AM05 gives Cu2Pt in Cmcm a V/N of 13 Å³ per atom.
r2SCAN predicts that SrIrRhSe6 in P312 has an incompressibility of 71 GPa.